Calculated properties

At the LDA level, the (0 0 1) face of C54 titanium digermanide in Fddd (6.5 Å thick film) shows an electronic density of states near the Fermi level (within about 0.2 eV) of 1.082 states/eV per atom.

According to PBE+D3(BJ), a 2D slab of VNbAs$_{2}$Br$_{2}$ in Cm (1-layer-thick film) has a cleavage energy of 0.57 J m⁻².

At the LDA level, the point defect Te$_\text{Sb}$ in InAlAsSb in P3m1 (1 of 9 replaced) (remark: doubtful) shows an electronic density of states near the Fermi level (within about 0.4 eV) of 0.134 states/eV per atom.

At the rVV10 level, the point defect Ti$_\text{Pb}^{0}$ (site 2 of 2) in Pb$_{2}$SnTiO$_{6}$ in R3m (30-atom simulation cell) shows a calculated largest energy gap near the Fermi level of 1.897 eV and a calculated energy separation between the highest filled and lowest empty states of 0.198 eV.

At the PBE+D3(BJ) level, Pt4TeSSe6 in Pm, No. 6 shows a density ρ of 9.765 g/cc, an avg. NN distance r$_{NN}$ of 2.511 Å, an a-axis lattice constant of 6.551 Å, a length of lattice vector b of 3.786 Å, a c of 9.693 Å and a conventional unit cell angle β of 90.11 degrees.

According to PBE, the (10-10) face of tungsten mononitride (WN) in P6$_{3}$mc (5.1 Å thick film) has an avg. NN distance r$_{NN}$ of 1.919 Å, a vertical distance between the film's topmost and bottommost nuclei of 3.452 Å and a minimum distance between any two atoms of 1.919 Å.

According to LDA, a 2D slab of MoSSe in P6$_{3}$mc (thickness of 4 layers) has a cleavage energy of 0.40 J m⁻².

At the PET-OMat-S (machine-learned potential) level, the point defect V$_\text{Zn}^{0}$ in C15 MgZn$_{2}$ in Fd-3m (Mg-rich environment, 24 atoms per supercell) shows an E$_{form}$ of 0.17 eV.

According to PBE, Li$_{3}$Ag$_{3}$Sn$_{2}$ in Pmm2 has an a-axis lattice constant of 4.771 Å, a length of lattice vector b of 6.133 Å and a c of 5.026 Å.

According to PBE, RbCdHg3As3 in Pmm2 (remark: doubtful: the cell and its end members may not have kept one structure) has a mixing enthalpy with respect to P4/mmm RbHg$_{4}$As$_{3}$ and P4/mmm RbCd$_{4}$As$_{3}$ of 26.45 meV/atom.

At the PET-OMAD-S (machine-learned potential) level, CsPbBrCl$_{2}$ in P4/mmm shows an average volume per atom of 37.1 Å3/atom.

According to r²SCAN, the (001) surface of B-Ta2O5 in C2/c (10.7 Å film) has a surface energy σ of 1.76 J m⁻².

At the r²SCAN level, Ti$_{2}$CN in Cmmm shows a heat of formation of -1.55 eV atom⁻¹.

In experiments on SiO2 (phase not stated), the electron affinity is 0.9 eV. At the PBEsol level, the (0001) face of alpha-quartz silica in P3$_{2}$21 (5.5 Å thick film) shows a conduction band minimum below the vacuum level of 4.78 eV.

According to vdW-DF-C09, Pb substituting for In in InAl3C3 in P-6m2 (1 in 4) (remark: doubtful: it includes the strain energy of another functional's geometry) has a ΔE$_{sub}$ of 0.62 eV.

According to PBEsol, B substituting for Si (next to 4 Ge) in Ge2Si3 in C2/m (1 in 18) (remark: doubtful) has a ΔE$_{sub}$ of 0.76 eV.

At the rev-vdW-DF2 level, SnGe$_{7}$Se$_{5}$Te$_{3}$ in Pm shows a mean Te–neighbor distance (3 nearest neighbors) of 2.827 Å.

At the PBEsol level, the point defect V$_\text{O}^{0}$ (site 2 of 5) in Mg$_{2}$CdZn$_{2}$O$_{5}$ in R3m (30-atom simulation cell) shows a mean radial displacement of the defect's first coordination shell (positive outward) of -0.049 Å and a maximum atomic displacement in the host lattice of 0.274 Å.

According to r2SCAN+rVV10, a 2D slab of WMoSeTe$_{3}$ in Pm (thickness of 2 layers) (remark: doubtful) has a conduction band minimum below the vacuum level of 4.24 eV.

According to PBEsol, Ge2NPO in Cc has a Voigt–Reuss–Hill shear modulus of 38.24 GPa, an aggregate Young's modulus Y (VRH) of 90.83 GPa, a Voigt-Reuss-Hill Poisson ratio ν$_{VRH}$ of 0.188, a speed of sound (longitudinal, polycrystalline) of 4.890 km s⁻¹ and a polycrystalline transverse sound velocity of 3.032 km s⁻¹.

According to PBE, Li2TaNbO6 in R3 (remark: doubtful: it includes the strain energy of another functional's geometry) has a mixing enthalpy with respect to R3c LiTaO$_{3}$ and R3c LiNbO$_{3}$ of 2.847 meV/atom.

At the PET-OMAD-S (machine-learned potential) level, the point defect Al$_\text{Mg}$ in Mg$_{3}$Ni$_{3}$As$_{4}$ in R3m (1 of 9 replaced) shows a ΔE$_{sub}$ of 0.64 eV.

According to r2SCAN+rVV10, a sheet of WMoSe4 in Pmmn (2 layers) has an E$_{vac}$ − E$_{VBM}$ of 5.23 eV.

At the r2SCAN+SOC level, the point defect In$_\text{Ge}$ in W$_{2}$MoGeSi$_{5}$ in P1 (1 of 4 replaced) (remark: doubtful: it includes the strain energy of another functional's geometry) shows a ΔE$_{sub}$ of 1.48 eV.

According to PBE, the (10-10) face of AuAgSn$_{2}$ in P-3m1 (3.7 Å thick film) has a vacuum work function of 4.30 eV.

According to PW91, the (010) surface of WMo in Cmmm (11.1 Å film) has a calculated band gap of 0.00 eV.

According to r²SCAN, the (1 0 0) face of SrAl$_{4}$ in I4/mmm (8.8 Å thick film) has an electronic density of states near the Fermi level (within about 0.2 eV) of 0.383 states/eV per atom.

As measured, Ag (Fm-3m) has a mean surface energy of 1.14 J/m² (crystal-vapor). According to SCC-DFTB (tight binding), the (11-20) face of hcp silver (5.7 Å thick film) has a surface energy σ of 1.17 J m⁻².

At the vdW-DF level, LaCo$_{2}$Ge in R-3m shows an average band velocity magnitude at E$_{F}$ of 2.906 10⁵ m/s.

According to PBEsol, the point defect V$_\text{Si}^{0}$ (site 2 of 4) in ZrTiSi$_{4}$ in Amm2 (pure-element reservoirs, 30-atom supercell) has an E$_{form}$ of 1.22 eV.

At the PET-MAD-S 1.6 (machine-learned potential) level, WMoC in P3m1 shows a wavenumber of the lowest-lying optical phonon at the Brillouin zone centre (negative if imaginary) of 142.7 cm-1.

According to RPBE, the (0 0 1) face of nickel monosilicide (NiSi) in Pmmn (14.0 Å thick film) has a surface energy σ of 1.81 J m⁻².